Computed values

formula	space group	theory	result
CaAg2ZrO4	P2/c	r²SCAN	volume 15.5 Å³ per atom
AlBa<sub>2</sub>KO<sub>4</sub>	Pnma, no. 62	r²SCAN	shear modulus 25 GPa; Young's modulus 66 GPa
Si9O17	P31	DD-r²SCANH	calculated band gap 5.28 eV
C<sub>2</sub>NTaTi<sub>2</sub>	P-3m1, no. 164	r²SCAN	density 8.48 g/cm³; energy above competing phases 14 meV/atom; cohesive energy 7.46 eV/atom; states at Fermi level 0.33 per eV per atom